First-principles data

Task: estimate the r2SCAN result for In2 La3 Zn1 in P4/mmm.
Answer: volume per atom 29.5 Å³/atom

Task: estimate the HISS result for manganese mononitride in I4/mmm.
Answer: maximum local spin moment 3.661 μ_B
As measured, MnN (θ, tetragonally distorted rocksalt, I4/mmm) has an ordered moment of 3.3 μB (for Mn, 298 K, neutron powder diffraction).

Task: estimate the rev-vdW-DF2 result for bismuth selenochloride in Pnma.
Answer: formation energy from the elements -0.73 eV per atom

Q: What does PBEsol give for La4Fe2AlGaC2 in I4/mmm?
A: The formation energy from the elements is -0.21 eV per atom.

Task: estimate the PBEsol result for Nb substituting for Ti in MoSi2-type Ti2Pd in I4/mmm (1 in 18).
Answer: substitution energy E_sub 0.60 eV

Task: estimate the HSE06 result for Ge3 Nb2 Ti3 in P6_3/mcm.
Answer: DOS near EF (about ±0.4 eV) 0.508 states/eV per atom

Task: estimate the SOGGA result for a neutral O interstitial in Ag2AuGaF6 in C2/m (30-atom cell).
Answer: M_tot per cell 2 μ_B and maximum local spin moment 0.534 μ_B

Task: estimate the optB88-vdW result for a Sn dopant on an In site in In4 Pd1 Zn1 in P4/mmm (1 in 16) (remark: doubtful: it includes the strain energy of another functional's geometry).
Answer: substitution energy E_sub 0.04 eV

Q: What does PBEsol give for a Ga dopant on a Hg site in As1 Hg1 S3 Tl1 in Cmce (1 in 4)?
A: The substitution energy E_sub is -0.46 eV.

Q: What does PBEsol give for a slab cut parallel to the (10-10) plane of Pt2 Sc3 (about 12 Å thick)?
A: The E_vac − EF is 3.83 eV.

Q: What does PET-MAD-S 1.6 (machine-learned potential) give for neutral Bi on the Sn site in Bi1 In9 Sn2 in P4/mmm (24-atom cell, from the pure elements)?
A: The defect formation energy is -0.08 eV.

Task: estimate the HSE06 result for a sheet of Mo2SeTe3 in P2/m (1 layer).
Answer: calculated min. direct gap 1.579 eV and harmonic mean of the directional hole effective masses 0.607 mₑ

Task: estimate the PBEsol result for the (10-10) surface plane of Ni1 Sc1 Ti1 in P-62m (14.5 Å film).
Answer: DOS near EF (about ±0.2 eV) 1.008 states/eV per atom

Q: What does LDA give for Al3 Ni1 Rh1 Ru1 in P4mm?
A: The DOS near EF (about ±0.4 eV) is 0.314 states/eV per atom.

Task: estimate the PBEsol result for the (10-11) surface plane of Co6 Ru1 in R-3 (12.4 Å film).
Answer: magnetic moment 1.35 μB per atom

Q: What does HSE06+D3(BJ) give for neutral S on the vanadium site (14-fold site) in S1 V2 in P4/nmm (24-atom cell, V-rich) (remark: doubtful: it includes the strain energy of another functional's geometry)?
A: The defect formation energy is 2.85 eV.

Q: What does rev-vdW-DF2 give for an ultrathin sheet of S4 Ti1 Zr1 in P2/m (2 layers)?
A: The valence band maximum below the vacuum level is 6.23 eV.

Q: What does r2SCAN give for the (11-20) surface plane of Ca1 Hg1 Sn1 in P6_3mc (9.6 Å film)?
A: The valence band maximum below the vacuum level is 3.61 eV.

Q: What does HISS give for the (110) surface plane of F6 K2 Na1 Rh1 in Fm-3m (8.9 Å film)?
A: The electron affinity (EA) is 2.32 eV.

Q: What does r²SCAN+SOC give for the (10-10) surface of YAuIn in P-62m (19.8 Å film)?
A: The E_vac − EF is 3.53 eV.

Task: estimate the HSE03 result for an ultrathin sheet of Cl2 Hf1 S2.
Answer: calculated widest band gap in the vicinity of the Fermi level 2.575 eV and calculated energy of the lowest unoccupied state relative to the highest occupied state 2.575 eV

Task: estimate the DD-r²SCANH result for Sb substituting for Te in K2TeS3 in P21/c (1 in 4) (remark: doubtful).
Answer: calculated widest band gap in the vicinity of the Fermi level 2.202 eV

Q: What does r²SCAN+rVV10 give for a neutral vacant Ni site (next to 4 Se and 2 Te) in a sheet of Ni2 Se3 Te1 (36-atom cell)?
A: The DOS near EF (about ±0.4 eV) is 0.443 states/eV per atom.

Q: What does vdW-DF2 give for a Zr dopant on a vanadium site in Ge1 Ta1 V1 in Pnma (12.5% Zr)?
A: The DOS near EF (about ±0.4 eV) is 0.456 states/eV per atom.